Calculated properties

When A15 Nb3Ir ((001) plane strained biaxially by +1.2%) is calculated with PBEsol, the total energy per atom referenced to zero strain is 6.721 meV/atom and the mean in-plane stress (negative in compression) is 5.782 GPa.
We ran PBEsol on orthorhombic Co1 Fe1 (No. 38) ((100) plane strained biaxially by +1.2%) (remark: doubtful) and found that its total energy per atom referenced to zero strain is 3.800 meV/atom.
We ran PBE on cubic C (No. 227) ((111) plane strained biaxially by +0.75%) and found that its total energy per atom referenced to zero strain is 2.321 meV/atom and its mean in-plane stress (negative in compression) is 8.951 GPa.
When monoclinic Ca1 Na2 O4 Sn1 (No. 12) ((010) plane strained biaxially by +1.6%) is calculated with PET-OMAD-S (machine-learned potential), the total energy per atom referenced to zero strain is 3.261 meV/atom and the mean in-plane stress (negative in compression) is 2.508 GPa.
We ran r²SCAN on rhombohedral Sb (R-3m) (+2.4% biaxial strain in the (0001) plane, other dimensions held) and found that its total energy per atom referenced to zero strain is 13.42 meV/atom and its mean in-plane stress (negative in compression) is 2.704 GPa.
We ran CHGNet 0.3.0 (machine-learned potential) on trigonal Cd1 S3 Zn2 (No. 156) (-3% uniaxial deformation along [11-20]) and found that its total energy per atom referenced to zero strain is 2.880 meV/atom and its σ_uniaxial (tensile > 0) is -1.384 GPa.
We ran MACE-MPA-0+D3(BJ) (machine-learned potential) on trigonal Al3 Ga1 In2 N6 (No. 157) (uniaxial [0001] strain of +2.4%, laterally clamped) and found that its total energy per atom referenced to zero strain is 7.695 meV/atom and its σ_uniaxial (tensile > 0) is 8.277 GPa.
When CuPt-ordered InGaSb2 (R3m) (+2% uniaxial strain along [11-20]) is calculated with AM05 (remark: doubtful: it includes the strain energy of another functional's geometry), the total energy per atom referenced to zero strain is 1.580 meV/atom.